Calculated properties

With r2SCAN+rVV10, we obtain for C17H19Co (space group #4) a heat of formation of 0.0 eV/atom.